1. Ga2O3 with an amorphous structure, Ga atom (bonded to 4 O; to 5 O without the defect; 1.73 Å from the defect) at an O vacancy (charge 0; the missing O was bonded to 3 Ga; nearest metals Ga at 1.6 Å, Ga at 1.7 Å, Ga at 1.8 Å, Ga at 3.2 Å and Ga at 3.4 Å): DFT-r2SCAN (remark: such values missed their lab check; a learned potential made the glass) C_Q (e²qQ/h) of ⁷¹Ga 12.6 MHz, electric-field-gradient (EFG) asymmetry η 0.67
2. non-crystalline Ga-Zn oxide of metal composition Ga:Zn = 2:1, Ga atom (bonded to 5 O; 2.60 Å from the defect) at interstitial H (charge +1; as a hydroxyl; nearest metals Ga at 2.3 Å, Ga at 2.4 Å, Ga at 2.6 Å, Ga at 3.3 Å and Ga at 3.3 Å): LAK on r2SCAN geometries (remark: such values missed their lab check; a learned potential made the glass) C_Q (e²qQ/h) of ⁷¹Ga 18.5 MHz
3. non-crystalline In-Ga oxide of metal composition In:Ga = 1:5, Ga atom (bonded to 5 O at 1.88 to 2.06 Å), pristine, quenched model 4: DFT-r2SCAN (remark: such values missed their lab check; a learned potential made the glass; the sign means little, as η is near 1) C_Q (e²qQ/h) of ⁷¹Ga -9.0 MHz, electric-field-gradient (EFG) asymmetry η 0.99
4. non-crystalline Ga-Zn oxide of metal composition Ga:Zn = 5:1, Ga atom (neighbours O at 1.82, 1.83, 1.86 and 1.88 Å; nearest metal Ga at 2.82 Å; 1.96 Å from the defect) at an O vacancy (charge +2; the missing O was bonded to 3 Ga; nearest metals Ga at 2.0 Å, Ga at 2.1 Å, Ga at 2.7 Å, Ga at 2.7 Å and Zn at 3.2 Å): HSE06 on r2SCAN geometries (remark: such values missed their lab check; a learned potential made the glass) C_Q (e²qQ/h) of ⁷¹Ga -21.3 MHz, electric-field-gradient (EFG) asymmetry η 0.77